According to r2SCAN+rVV10, lithium iodide (100) [Fm-3m]/InGaAs2(100) [P-4m2] [zincblende (110)], lattice match 3 has a work of interfacial separation of 0.217 J/m2, a minimum atom–atom distance between film and substrate of 2.77 Å and an interface dipole (ID) of -0.372 eV.

According to r2SCAN+rVV10, P63mc ZnO(10-10) on Pnnm FeP2(010) has a work of interfacial separation of 1.07 J/m2, a minimum atom–atom distance between film and substrate of 1.59 Å and an interface dipole (ID) of -0.856 eV.

According to r2SCAN+rVV10, Fm-3m NaBr(100) on F-43m BeTe(110) has a work of interfacial separation of 0.163 J/m2, a minimum atom–atom distance between film and substrate of 2.39 Å and an interface dipole (ID) of -0.852 eV.

At the r2SCAN+rVV10 level, aluminum(111) [Fm-3m]/beryllium sulfide (100) [F-43m], lattice match 2 (remark: this method failed a lab check: work of separation) shows a work of interfacial separation of 0.803 J/m2.

At the r2SCAN+rVV10 level, Bi(0001) on MoN(10−11) (δ-MoN structure) shows a work of separation (WoS) of 1.25 J/m2, an angle of contact of 0 deg and a metal–substrate distance of 2.39 Å.

At the r2SCAN+rVV10 level, beryllium oxide (10-10) [P63mc]/barium aluminate (0001) [P6322] shows a work of interfacial separation of 2.45 J/m2, a minimum atom–atom distance between film and substrate of 1.63 Å and an interface dipole (ID) of 1.32 eV.

At the r2SCAN+rVV10 level, aluminum phosphate (0001) [P3121]/CuBS2(103) [I-42d] shows a work of interfacial separation of 0.843 J/m2, a minimum atom–atom distance between film and substrate of 1.43 Å and an interface dipole (ID) of 1.87 eV.

According to r2SCAN+rVV10, P63/mmc Ti(0001) on F-43m CdSe(110) (remark: this method failed a lab check: work of separation) has a work of interfacial separation of 2.34 J/m2.

At the r2SCAN+rVV10 level, strontium zinc oxide (001) [Pnma]/La4Ti3O12(0001) [R-3] shows a work of interfacial separation of 1.16 J/m2, a minimum atom–atom distance between film and substrate of 2.34 Å and an interface dipole (ID) of 0.954 eV.

At the r2SCAN+rVV10 level, potassium sulfide (110) [Fm-3m]/GeAsSe(001) [Pnna] shows a work of interfacial separation of 0.286 J/m2, a minimum atom–atom distance between film and substrate of 3.07 Å and an interface dipole (ID) of -1.05 eV.

At the r2SCAN+rVV10 level, molybdenum trioxide (100) [Pnma]/magnesium telluride (11-20) [P63mc] shows a work of interfacial separation of 0.346 J/m2, a minimum atom–atom distance between film and substrate of 2.01 Å and an interface dipole (ID) of 0.543 eV.

According to r2SCAN+rVV10, calcium(100) [Fm-3m]/copper(100) [Fm-3m], lattice match 2 has a work of interfacial separation of 1.85 J/m2, a minimum atom–atom distance between film and substrate of 2.63 Å and a work function difference (Ca minus Cu) of -1.73 eV.

According to r2SCAN+rVV10, P4/mmm PdHg(101) on R-3c InF3(0001) (remark: this method failed a lab check: work of separation) has a work of interfacial separation of 0.566 J/m2.

According to r2SCAN+rVV10, potassium chloride (110) [Fm-3m]/TmNiSb(110) [F-43m], lattice match 2 has a work of interfacial separation of 1.00 J/m2, a minimum atom–atom distance between film and substrate of 2.70 Å and an interface dipole (ID) of -2.37 eV.

At the r2SCAN+rVV10 level, tantalum hemicarbide (01-11) [P-3m1]/magnesium germanium arsenide (100) [I-42d] (remark: this method failed a lab check: work of separation) shows a work of interfacial separation of 2.33 J/m2.

At the r2SCAN+rVV10 level, magnesium sulfide (100) [Fm-3m]/AgScO2(01-12) [R-3m] shows a work of interfacial separation of 0.617 J/m2, a minimum atom–atom distance between film and substrate of 2.11 Å and an interface dipole (ID) of 0.401 eV.